DFT results

Crystal & Symmetry & System & Functional & Remark & Result \\
\hline
GeSi2S6 & No. 15 & - & DFT (r2SCAN) & - & E_form -0.58 eV per atom \\
SrAu2Ge2 & I4/mmm & - & DFT (r2SCAN) & - & pressure derivative of the highest mode frequency 6.9 cm-1/GPa; −∂ln ν/∂ln V for the topmost phonon mode 2.49; minimum phonon Gruneisen parameter with a low-frequency cutoff of 50 cm-1 1.7; modulus of volume elasticity 78 GPa \\
C4H14O6P2Sn & No. 14 & electrons as charge carriers & r2SCAN+SOC & - & Seebeck coefficient at 300 K and a carrier concentration of 1e+18 cm⁻³ -620 μV K⁻¹; Seebeck coefficient at 300 K and a carrier concentration of 1e+19 cm⁻³ -422 μV K⁻¹; Seebeck coefficient at 300 K and a carrier concentration of 1e+20 cm⁻³ -232 μV K⁻¹; Seebeck coefficient at 300 K and a carrier concentration of 1e+21 cm⁻³ -82 μV K⁻¹ \\
CaCo2P2 & No. 139 & P 2p XPS peak, reference: CoP, in space group 62 & DFT (r2SCAN) & - & BE relative to E_F 128.93 eV; core-level ΔE_b -0.57 eV; core-level binding energy shift due to initial-state effects -0.70 eV; screening correction to the initial-state core-level shift 0.12 eV \\
Ba9Ge4O & I4/m & - & r2SCAN+SOC & The undoped crystal's own electrons and holes change the coefficient by 10 μV/K or more up to 10¹⁸ per cm³ at 300 K, up to 10²⁰ at 600 K and up to 10²⁰ at 900 K, and the second set's often at heavier doping and lower temperature too. Those values, of which some even have their sign reversed, hang on the gap, and on giving electrons and holes the same relaxation time. r2SCAN usually makes a gap too narrow. HSE06 gives these bands a gap of 0.39 eV & intrinsic Seebeck coefficient at 300 K with DOS scattering -510 μV K⁻¹; intrinsic Seebeck coefficient at 600 K with DOS scattering -273 μV K⁻¹; intrinsic Seebeck coefficient at 900 K with DOS scattering -193 μV K⁻¹ \\
scandium tantalate & No. 30 & electrons as charge carriers & r2SCAN+SOC & - & Seebeck coefficient at 300 K and a carrier concentration of 1e+18 cm⁻³ -579 μV K⁻¹; Seebeck coefficient at 300 K and a carrier concentration of 1e+19 cm⁻³ -381 μV K⁻¹; Seebeck coefficient at 300 K and a carrier concentration of 1e+20 cm⁻³ -194 μV K⁻¹; Seebeck coefficient at 300 K and a carrier concentration of 1e+21 cm⁻³ -79 μV K⁻¹ \\
Ca(H2SO4)2(HSO4)2 & No. 2 & - & r2SCAN+rVV10 & - & vibrational Helmholtz free energy at 50 K 142 meV atom⁻¹; vibrational Helmholtz free energy at 100 K 140 meV atom⁻¹; vibrational Helmholtz free energy at 200 K 130 meV atom⁻¹; vibrational Helmholtz free energy at 298 K 116 meV atom⁻¹; vibrational Helmholtz free energy at 600 K 47 meV atom⁻¹; vibrational Helmholtz free energy at 1000 K -90 meV atom⁻¹ \\
CsNa3Li12Ge4O16 & I4/m & at 300 K & DFT (r2SCAN) & - & ω at 50% κ_ph accumulation (100 nm grains) 53 cm⁻¹; ω at 90% κ_ph accumulation (100 nm grains) 325 cm⁻¹ \\